Computed values

Task: estimate the r2SCAN+rVV10 result for the reaction O-H* + Ta(NtBu)(NEt2)3 → O-Ta(NtBu)(NEt2)2* + HNEt2 (first ligand exchange) on hydroxylated α-Al2O3(0001) surface (15.3 bridging OH nm⁻²) (1.37 nm² cell).
Answer: Ta-O bond length of the newly formed bond in the product 2.26 angstrom